Simulation summary

| Compound | Symmetry | System | Theory | Remark | Binding energy of interstitial hydrogen to the vacancy excluding ZPE (positive for attraction) [eV] | ZPE-corrected binding energy of interstitial hydrogen to the vacancy (positive for attraction) [eV] |
|---|---|---|---|---|---|---|
| TiTaN2 | I41/amd | H trapped at a vacancy of Ti, H next to 1 N, host N displaced off the lattice sites | r²SCAN | not checked against measurements; the real crystal is probably full of vacancies, unlike this ideal one | 1.07 | 1.01 |